Formula & Method & Remark & ΔE‡ from the separately adsorbed reactants [eV] \\
\hline
conversion of Ta(NH)F$_{4}$* + H* to Ta(NH)F$_{3}$* + HF* on the N termination of ε-TaN(10-11) & rev-vdW-DF2 & this method missed its lab check; only an estimate, as no saddle converged; a reactant or product has no intact minimum & 2.53 \\
CH$_{3}$C(CH)CHC(CH$_{3}$)CH$_{2}$O + O → CH$_{3}$C(C)CHC(CH$_{3}$)CH$_{2}$O + OH reaction with all species adsorbed on Ru(0001) & rev-vdW-DF2 & this method missed its lab check & 1.43 \\